Within HSE06, migration of the Co interstitial in TeZn (charge state +1, unpaired electrons: 2) (remark: The search reached its limit of time before it had tried every likely hop, so a lower path is likelier than usual) is found to have a migration barrier (in all three dimensions) of 0.40 eV.
Within r²SCAN, BaPd$_2$Si$_2$(001) (No. 63) (terminated by half a plane of Ba, with Si beneath) is found to have a tensile surface stress averaged over directions of -0.1 N/m.